First-principles data

In experiments on NTa (phase not stated), the formation enthalpy is -58.2 kcal/mol (298 K). LDA predicts that epsilon-NTa (P-62m, no. 189) (remark: doubtful: it includes the strain energy of another functional's geometry) has a formation enthalpy of -1.55 eV/atom.
revTPSS gives cubic Laves phase Mo2Zr a near-Fermi-level density of states (DOS, window half-width ≈ 0.4 eV) of 0.616 states/eV per atom.
PBE+D3(BJ) gives monoclinic AlGaPSb (Cm, no. 8) a calculated energy gap of 0.45 eV.
LDA predicts that the (11-20) surface of MgAl2 (P-3m1) (5.9 Å film) has a γ_surf of 0.91 J/m².
r²SCAN predicts that a neutral Ga vacancy in GaAl3As3Bi (R3m) (32-atom cell, from the pure elements) has a formation energy E_f of 3.09 eV.
PBE+D3(BJ) predicts that an ultrathin sheet of monoclinic HfPtSSe3 (Cm, no. 8) (4 layers) has a calculated energy gap of 0.32 eV.
GGA-PBE gives the (100) monoclinic AuNi2 surface (C2/m, no. 12) (6.5 Å film) a mean NN distance of 2.536 Å, a film thickness measured between the outermost atomic centers of 4.396 Å and a smallest interatomic separation of 2.468 Å.
PET-OMAD-S (machine-learned potential) gives hexagonal ordered Mg0.875Zn0.125 (P-6m2, no. 187) a formation enthalpy of 0.00 eV/atom.